First-principles data

Within vdW-DF2, Sn substituting for Ga (site 1 of 3) in Ca2IrPd3Ga4 [C222] (1 in 12) is found to have a density of electronic states g(E) within roughly 0.4 eV on either side of the Fermi level of 0.447 states/eV per atom. La2Pd4AgSi3 [P-4m2] was studied in BEEF-vdW, where its density of electronic states g(E) within roughly 0.4 eV on either side of the Fermi level equals 0.597 states/eV per atom. A substitutional Hf impurity at the Yb site (Hf_Yb) in YbH2O2Cl [P21/m] (8.33% Hf substitution) was studied in r2SCAN (remark: doubtful), where its density of electronic states g(E) within roughly 0.4 eV on either side of the Fermi level equals 1.916 states/eV per atom. A neutral vacant Zr site (Va_Zr) in ZrIrIn5 [P4/mmm] (simulation box of 28 atoms) was studied in PBEsol, where its density of electronic states g(E) within roughly 0.4 eV on either side of the Fermi level equals 0.366 states/eV per atom. A neutral vacant Rh site (Va_Rh) in Ti2IrRhCo2Al2 [P-4m2] (simulation box of 32 atoms) was studied in PBEsol, where its density of electronic states g(E) within roughly 0.4 eV on either side of the Fermi level equals 0.529 states/eV per atom, its degree of spin polarisation around E_F equals 30.60 %, its total magnetization of the cell equals 4.704 μB and its maximum local spin moment equals 0.829 μB. A substitutional Sc impurity at the Hf site (Sc_Hf) in Hf3Zr3CoSb2 [P-62m] (11.1% Sc substitution) was studied in SCAN+rVV10, where its density of electronic states g(E) within roughly 0.4 eV on either side of the Fermi level equals 0.826 states/eV per atom. MnNi3Zn2 [P-3m1] was studied in HSE12, where its density of electronic states g(E) within roughly 0.4 eV on either side of the Fermi level equals 0.177 states/eV per atom, its degree of spin polarisation around E_F equals 21.91 % and its maximum local spin moment equals 4.029 μB. Within PBEsol, a substitutional Ir impurity at the Ti site (Ir_Ti) in L12 titanium trialuminide (11.1% Ir substitution) is found to have a density of electronic states g(E) within roughly 0.4 eV on either side of the Fermi level of 0.511 states/eV per atom. Hf6Ta4Ga5Ge [C2] (middle impurity pair) was studied in HSE06, where its density of electronic states g(E) within roughly 0.4 eV on either side of the Fermi level equals 0.296 states/eV per atom. Within r2SCAN+SOC, the neutral Sb self-interstitial (Sb_i) in LaRhSb2 [C2/m] (simulation box of 32 atoms) is found to have a density of electronic states g(E) within roughly 0.4 eV on either side of the Fermi level of 0.517 states/eV per atom. A substitutional Bi impurity at the Sb site (Bi_Sb) in Hf10VSnSb4 [C2] (on 1 of 8 sublattice sites) was studied in BEEF-vdW, where its density of electronic states g(E) within roughly 0.4 eV on either side of the Fermi level equals 0.825 states/eV per atom. A15 Ti3Pt was studied in SOGGA, where its density of electronic states g(E) within roughly 0.4 eV on either side of the Fermi level equals 1.209 states/eV per atom.